DFT results

A sheet of TaTe2 [P-6m2] (4 layers) was studied in HSE06+D3(BJ) (remark: doubtful: the cells may differ in a second way, such as a distortion that only some of them made, so their differences needn't come from the stated change), where its vacuum work function equals 5.12 eV. The (110) facet of Ta8Ir [I4/mmm] (13.7 Å film) was studied in GGA-PBEsol, where its vacuum work function equals 4.85 eV. The (010) surface of Au6Ag5Ge [C2/m] (4.3 Å film) was studied in GGA-PBEsol, where its vacuum work function equals 4.71 eV. Experimentally, NbSi2 (P6222) has a work function of 4.19 eV (298 K). The (11-20) facet of hexagonal niobium disilicide (4.0 Å film) was studied in r²SCAN, where its vacuum work function equals 4.35 eV. Within GGA-PBEsol, the (10-10) facet of CoAgAl2 [P-3m1] (9.8 Å film) is found to have a vacuum work function of 4.24 eV. Within GGA-PBEsol, the (10-10) surface of Ru5Ni [R32] (6.6 Å film) is found to have a vacuum work function of 4.56 eV. Within HSE, the (001) facet of Ti3Pd4 [I4/mmm] (10.2 Å film) is found to have a vacuum work function of 3.46 eV. The (10-10) facet of ZrNiAuAl [P-3m1] (7.4 Å film) was studied in HISS+SOC, where its vacuum work function equals 3.92 eV. The (110) surface of NbVRu2 [P4/mmm] (6.2 Å film) was studied in HISS, where its vacuum work function equals 4.71 eV. Arsenic replacing selenium (next to 2 Mo and 1 Zr) in a sheet of ZrMoSe4 (1 in 24) was studied in r²SCAN (remark: doubtful: a missing or small moment may come from starting with too little spin, or none), where its vacuum work function equals 5.50 eV. Within GGA-PBEsol, the (11-20) facet of Rh2Sn3 [P6_3/mmc] (4.2 Å film) is found to have a vacuum work function of 4.49 eV. The (001) facet of BaNiGe [Cmce] (7.7 Å film) was studied in optPBE-vdW, where its vacuum work function equals 4.07 eV. Within r²SCAN, a film with its surfaces parallel to the (11-20) planes of Fe6Co (about 10 Å thick ({321} on the underlying cubic axes), with Mn for the outermost Fe) is found to have a vacuum work function of 4.19 eV. Within GGA-PBEsol, the (100) surface of Ti2PtSi2 [P4/mbm] (12.4 Å film) is found to have a vacuum work function of 3.97 eV. Within GGA-PBEsol, the (100) facet of YbNi2P2 [I4/mmm] (11.5 Å film) is found to have a vacuum work function of 4.08 eV. The (100) surface of Cu5Al2Si [I4/mmm] (7.5 Å film) was studied in GGA-PBEsol (remark: doubtful: the cells may differ in a second way, such as a distortion that only some of them made, so their differences needn't come from the stated change), where its vacuum work function equals 4.41 eV.